Computed values

the reaction CNH* → NH* + C* on Rh(111)
functional: harmonic transition-state theory on RPBE//rev-vdW-DF2
log10 of the rate constant of the forward reaction in s⁻¹ at 200 °C: -6.5
log10 of the rate constant of the forward reaction in s⁻¹ at 300 °C: -3.4
log10 of the rate constant of the forward reaction in s⁻¹ at 400 °C: -1.1
log10 of the site-normalized backward rate constant in s⁻¹ at unit coverages, 300 °C: -2.2

dissociation of adsorbed SiC(CH3)(NCH3)2 into adsorbed N,N'-dimethylacetamidinate and Si on Ru(10-11), Me-amd: N,N'-dimethylacetamidinate
functional: harmonic transition-state theory on rev-vdW-DF2
remark: this method missed its lab check on barriers
log10 of the rate constant of the forward reaction in s⁻¹ at 200 °C: 12.0
log10 of the rate constant of the forward reaction in s⁻¹ at 300 °C: 12.2
log10 of the rate constant of the forward reaction in s⁻¹ at 400 °C: 12.3
log10 of the site-normalized backward rate constant in s⁻¹ at unit coverages, 300 °C: -0.8

H elimination from adsorbed cyclo[CH2CH2CH2CH2CH2] to adsorbed cyclo[CH2CH2CH2CH2CH] plus adsorbed H on the Si-terminated CoSi2(111) surface
functional: harmonic transition-state theory on RPBE//rev-vdW-DF2
remark: the reactant is unbound in this method, so this means little
log10 of the rate constant of the forward reaction in s⁻¹ at 200 °C: -1.2
log10 of the rate constant of the forward reaction in s⁻¹ at 300 °C: 1.0
log10 of the rate constant of the forward reaction in s⁻¹ at 400 °C: 2.6

the reaction MoH(Cp)* → MoH* + (Cp)* on Si-terminated tetragonal MoSi2(112)
functional: harmonic transition-state theory on rev-vdW-DF2
remark: this method missed its lab check on barriers; no saddle, and the path may rise further
log10 of the rate constant of the forward reaction in s⁻¹ at 200 °C: -5.1
log10 of the rate constant of the forward reaction in s⁻¹ at 300 °C: -1.9
log10 of the rate constant of the forward reaction in s⁻¹ at 400 °C: 0.3

CH3CHCH_ad → CH3CCH_ad + H_ad on δ-Ni2Si (100) (Ni-terminated, axes b < a < c)
functional: harmonic transition-state theory on RPBE//rev-vdW-DF2
log10 of the rate constant of the forward reaction in s⁻¹ at 200 °C: 1.6
log10 of the rate constant of the forward reaction in s⁻¹ at 300 °C: 3.6
log10 of the rate constant of the forward reaction in s⁻¹ at 400 °C: 5.0
log10 of the site-normalized backward rate constant in s⁻¹ at unit coverages, 300 °C: 7.0

the reaction Al(CH3CH(CH2)CH3)(acac)* → Al(CH3CH(CH2)CH3)* + acac* on Al/Ni-terminated NiAl(110), acac: acetylacetonate
functional: harmonic transition-state theory on RPBE//rev-vdW-DF2
remark: DFT didn't follow the whole path
log10 of the rate constant of the forward reaction in s⁻¹ at 200 °C: 1.0
log10 of the rate constant of the forward reaction in s⁻¹ at 300 °C: 3.0
log10 of the rate constant of the forward reaction in s⁻¹ at 400 °C: 4.4
log10 of the site-normalized backward rate constant in s⁻¹ at unit coverages, 300 °C: 8.8

reaction CHCHCHCC* + O* → CCHCHCC* + OH* on the Mo(111) surface
functional: harmonic transition-state theory on optB88-vdW//rev-vdW-DF2
remark: the same calculation in rev-vdW-DF2 missed its lab check on barriers
base-10 logarithm of the per-site forward rate constant in s⁻¹ at 200 °C and unit coverages: 4.4
base-10 logarithm of the per-site forward rate constant in s⁻¹ at 300 °C and unit coverages: 5.9
base-10 logarithm of the per-site forward rate constant in s⁻¹ at 400 °C and unit coverages: 7.0
log10 of the site-normalized backward rate constant in s⁻¹ at unit coverages, 300 °C: 11.0

Ir(C2H4)2* → Ir(C2H4)* + C2H4* on Ir(211)
functional: harmonic transition-state theory on rev-vdW-DF2
remark: this method missed its lab check on barriers
log10 of the rate constant of the forward reaction in s⁻¹ at 200 °C: 11.2
log10 of the rate constant of the forward reaction in s⁻¹ at 300 °C: 11.5
log10 of the rate constant of the forward reaction in s⁻¹ at 400 °C: 11.7
log10 of the site-normalized backward rate constant in s⁻¹ at unit coverages, 300 °C: 4.7

HI* + O* → OH* + I* on an Al/Co-terminated CoAl(110) slab
functional: harmonic transition-state theory on optB88-vdW//rev-vdW-DF2
remark: the same calculation in rev-vdW-DF2 missed its lab check on barriers; no saddle was found on the path
base-10 logarithm of the per-site forward rate constant in s⁻¹ at 200 °C and unit coverages: 12.4
base-10 logarithm of the per-site forward rate constant in s⁻¹ at 300 °C and unit coverages: 12.7
base-10 logarithm of the per-site forward rate constant in s⁻¹ at 400 °C and unit coverages: 12.9
log10 of the site-normalized backward rate constant in s⁻¹ at unit coverages, 300 °C: 0.9

the reaction Al(C2H5)I* → Al(C2H5)* + I* on Al-terminated γ-TiAl(110)
functional: harmonic transition-state theory on r2SCAN+rVV10//rev-vdW-DF2
remark: the same calculation in rev-vdW-DF2 missed its lab check on barriers; the slab's lower magnetic state isn't used
log10 of the rate constant of the forward reaction in s⁻¹ at 200 °C: 11.8
log10 of the rate constant of the forward reaction in s⁻¹ at 300 °C: 11.9
log10 of the rate constant of the forward reaction in s⁻¹ at 400 °C: 12.0
log10 of the site-normalized backward rate constant in s⁻¹ at unit coverages, 300 °C: 11.9

surface dissociation step AlH2* + * → AlH* + H* on Al/Rh-terminated RhAl(110)
functional: harmonic transition-state theory on rev-vdW-DF2
remark: this method missed its lab check on barriers
log10 of the rate constant of the forward reaction in s⁻¹ at 200 °C: 13.0
log10 of the rate constant of the forward reaction in s⁻¹ at 300 °C: 13.1
log10 of the rate constant of the forward reaction in s⁻¹ at 400 °C: 13.1
log10 of the site-normalized backward rate constant in s⁻¹ at unit coverages, 300 °C: 12.5

reaction Al(N(CH3)2)(Cp)* → Al(N(CH3)2)* + (Cp)* on Al-terminated RuAl(100)
functional: harmonic transition-state theory on r2SCAN+rVV10//rev-vdW-DF2
remark: the same calculation in rev-vdW-DF2 missed its lab check on barriers
log10 of the rate constant of the forward reaction in s⁻¹ at 200 °C: 6.1
log10 of the rate constant of the forward reaction in s⁻¹ at 300 °C: 7.3
log10 of the rate constant of the forward reaction in s⁻¹ at 400 °C: 8.1
log10 of the site-normalized backward rate constant in s⁻¹ at unit coverages, 300 °C: 9.7